Compound & Space group & System & Functional & Remark & Result \\
\hline
Ag & Fm-3m & interstitial H next to a vacancy of Ag & RPBE & not checked against measurements & ΔE$_f$ relative to the most stable H site 0.53 eV \\
titanium disilicide & Cmcm, #63 & H$_{\mathrm{i}}$ defect & PBEsol & not checked against measurements & formation energy above that of the most favorable H site, at the Si-rich extreme where the formation energy of a native defect falls to zero 0.44 eV \\